monoclinic K₂Ca₆Si₄O₁₅ [P2/c], F on the O site, at (0.29, 0.49, 0.99), Wyckoff 4g, synthesis conditions most conducive to this defect / r²SCAN with HSE06 band edges / formation energy with the Fermi level at midgap: 0.46 eV
2H-GaP, Ga vacancy, at the defect's most favorable μ limit / r²SCAN with HSE06 band edges (remark: further charges may be stable) / formation energy with the Fermi level at midgap: 2.72 eV
BaSF [C2/m], S vacancy, in the growth that favours it most / r²SCAN with HSE06 band edges (remark: further charges may be stable) / formation energy with the Fermi level at midgap: 0.76 eV
rhombohedral Bi₆TeO₁₂ [R3̄], Bi vacancy, at the defect's most favorable μ limit / r²SCAN+rVV10 with HSE06 band edges / formation energy with the Fermi level at midgap: 2.15 eV
monoclinic Cu₂In₂SeS₃ [C2], Mg on the Cu site, at the defect's most favorable μ limit / r²SCAN with HSE06 band edges / formation energy with the Fermi level at midgap: 0.20 eV
orthorhombic ZnTa₂O₆ [Pbcn], N on the O site, Wyckoff 8d, x = 0.24, y = 0.21, z = 0.07, optimal growth conditions for forming this defect / r²SCAN with HSE06 band edges / formation energy with the Fermi level at midgap: 1.79 eV
orthorhombic BaNb₂O₄ [Pbcm], interstitial H atom, at the defect's most favorable μ limit / r²SCAN with HSE06 band edges / formation energy with the Fermi level at midgap: 0.70 eV
monoclinic Ba₅SrO₆ [C2/m], F on the O site, 8j position, fractional coordinates 0.24, 0.34, 0.74, at the defect's most favourable allowed chemical potentials / r²SCAN with HSE06 band edges / formation energy with the Fermi level at midgap: -1.35 eV
monoclinic CuAlTeSe [Cc], Te vacancy, at the defect's most favorable μ limit / r²SCAN with HSE06 band edges (remark: further charges may be stable) / formation energy with the Fermi level at midgap: 2.69 eV
Ba3Ca2Si2N6 [C2/c], Li on Ca's site, in the growth that favours it most / r²SCAN with HSE06 band edges (remark: further charges may be stable) / formation energy with the Fermi level at midgap: 0.89 eV
zinc-blende GaAs [F-43m], Fe on Ga's site, in the growth that favours it most / r²SCAN with HSE06 band edges / formation energy with the Fermi level at midgap: 0.89 eV
NaSmSe2 [R-3m], Mg on Sm's site, in the growth that favours it most / r²SCAN+rVV10 with HSE06 band edges / formation energy with the Fermi level at midgap: 0.03 eV
orthorhombic TlAlSiO₄ [Pnma], Tl vacancy, at the defect's most favorable μ limit / r²SCAN with HSE06 band edges (remark: further charges may be stable) / formation energy with the Fermi level at midgap: 0.81 eV
monoclinic Zr₃O₃N₂ [Cm], N vacancy, 2a site (0.56, 0, 0.36), most favorable growth conditions for the defect / r²SCAN with HSE06 band edges (remark: further charges may be stable) / formation energy with the Fermi level at midgap: 1.38 eV
monoclinic SrP₃ [C2/m], N on the P site, 8j position, fractional coordinates 0.15, 0.25, 0.99, at the defect's most favourable allowed chemical potentials / r²SCAN with HSE06 band edges / formation energy with the Fermi level at midgap: 1.58 eV
monoclinic Cu₂Al₂SeS₃ [C2], Mg on the Al site, at the defect's most favorable μ limit / r²SCAN with HSE06 band edges / formation energy with the Fermi level at midgap: 0.02 eV